Computed values

We ran PBEsol ΔSCF on r2SCAN+rVV10 geometries on a Si atom (in Cl5Si2; bonded to 2 Cl and Si, and to O of the surface) of the adsorbed product of the step O-H* + Si2Cl6 → O-Si(SiCl3)Cl2* + HCl (SiCl3 = trichlorosilyl) on amorphous SiO2 with 4.1 OH groups/nm² (coverage 0.69 per nm²) (remark: not checked against measurements; one small patch, and a learned potential made the glass; the surface is metastable, as it has a lower form; the product may have lower forms) and found that its Si 2p3/2 XPS chemical shift referenced to the Si atom bonded to Si and 3 Cl in the free Si2Cl6 molecule is -0.66 eV.